crystal; space group; functional; remark; ΔE_mix vs. Fd-3m TiS₂ and Fd-3m HfS₂ [meV per atom]
HfTi3S8; R-3m; DFT (PBEsol); doubtful: the cell and its end members may not have kept one structure; 9.055
HfTiS4; Imma; DFT (LDA); doubtful: the cell and its end members may not have kept one structure; 12.92